Calculated properties

formula & symmetry & system & method & remark & result \\
\hline
Ga₂Ti₆O & P3̄m1, no. 164 & - & DFT-LDA & without LO-TO splitting & ω_max(Γ) 534 cm^-1 \\
CdIr₂Sr₂Si & P4mm, no. 99 & - & GGA-PBEsol & - & average volume per atom 23.7 A^3/atom \\
WScB₂ & Amm2, no. 38 & - & r²SCAN & - & electrical resistivity at 300 K 15.8 μΩ-cm \\
MgSrO₂ & P4/nmm, no. 129 & - & rigid-ion Morse (force field) & - & average volume per atom 14.1 A^3/atom \\
MgPbSSe & R3m, no. 160 & - & r²SCAN & - & conduction-band effective mass 0.30 m_0 \\
AuMgBa₂ & Amm2, no. 38 & - & mBEEF & - & average DOS within approximately ±0.2 eV of the Fermi level 0.748 states/eV per atom; mean magnitude of the group velocity on the Fermi surface 3.519 10⁵ m/s \\
Li2ScTlS2Se2 & P1 & -2.25% uniaxial strain along [010], other dimensions held & HSE & - & mean nearest-neighbor separation 2.470 Å; minimum distance from Tl to its nearest neighbors 2.545 Å; distance from thallium to the furthest atom in its first coordination sphere 2.632 Å \\
KIrS2 & R3m & +3% uniaxial strain along [0001], other dimensions held & PBEsol+SOC & without LO-TO splitting & ω_max(Γ) 335 cm^-1 \\
GaV₄AgC₂ & P6̄m2, no. 187 & - & r²SCAN & - & ΔH_f -0.46 eV/atom \\
BaPtSO6 & P312 & - & PET-OMat-S (machine-learned potential) & - & C44 33.34 GPa; polycrystalline Poisson's ratio ν (Hill average) 0.323; aggregate compressional wave velocity V_P 5.204 km s⁻¹; aggregate shear-wave velocity V_S 2.662 km s⁻¹; Debye temperature from elastic constants 368.8 K \\
LaRh2B2N & I4/mmm & - & r²SCAN & - & average DOS within approximately ±0.2 eV of the Fermi level 0.161 states/eV per atom \\
CuMoNbTi & F4̄3m, no. 216 & - & SevenNet-l3i5 (machine-learned potential) & - & aggregate compressional wave velocity V_P 4.777 km s⁻¹; aggregate shear-wave velocity V_S 1.506 km s⁻¹; Debye temperature from elastic constants 204.5 K \\
SnGeS₃ & R3̄, no. 148 & - & DFT-LDA & - & shear modulus (VRH average) 18.96 GPa; isotropic Young's modulus in the Voigt–Reuss–Hill (VRH) scheme 50.00 GPa; C11 94.56 GPa; C12 62.44 GPa; C13 31.70 GPa; C33 39.50 GPa \\
TaLaSr₂O₆ & C2/m, no. 12 & in the unit cell of Ba₂LaTaO₆ & HSE & - & calculated band gap 5.05 eV \\
ScNbS4 & P2/c & - & r²SCAN & - & lowest optical phonon frequency at Γ (imaginary shown as negative) 57.55 cm^-1 \\
BaCaMgTe3 & Cmcm & -3% biaxial strain in the (100) plane & GLLB-SC & - & calculated smallest direct gap 2.913 eV \\